Computed values

r2SCAN predicts that barium platinate (BaPtO3) (P6_3mc, hexagonal) has a B0 of 71 GPa.
Experiment gives VN (B1, Fm-3m) a bulk modulus of 268 GPa (film on MgO substrate). r2SCAN predicts that WC-type vanadium mononitride has a B0 of 358 GPa.